compound & symmetry & case & theory & surface energy γ [J m⁻²] \\
\hline
RbNi$_2$In$_9$ & #191 & (10$\bar{1}$1) surface plane, ISPIN = 1 & r²SCAN & 0.57 \\
Ti$_3$InO & #221 & (100) surface plane & r²SCAN & 1.50 \\
Ti$_3$Se$_4$ & #176 & (11$\bar{2}$0) surface plane & r²SCAN & 0.56 \\
Ba$_2$MgO$_3$ & #70 & (103) surface plane & r²SCAN & 0.13 \\